The reaction O-SiMe(OMe)2* + H2O → O-SiMe(OH)(OMe)* + MeOH (co-reactant's ligand exchange; following O-H* + SiMe(OMe)3 → O-SiMe(OMe)2* + MeOH; the grafted Si is bonded to one O of the surface) on amorphous SiO2 with 4.1 OH/nm² (1.45 nm² slab cell) was studied in r²SCAN+rVV10 (remark: one patch of a glass that a learned potential made), where its d(Si–O) at the TS (bond formed) equals 1.85 Å, its TS bond distance H-O, shorter of the two bonds formed in the reaction equals 1.03 Å, its TS bond distance H-O, longer of the two bonds formed in the reaction equals 1.16 Å, its transition-state interatomic distance of the O–H bond broken in the reaction, smaller of two values equals 1.24 Å, its TS bond length of the longer of the two O–H bonds that are cleaved equals 1.47 Å and its TS bond length of the Si–O bond that is cleaved equals 1.82 Å.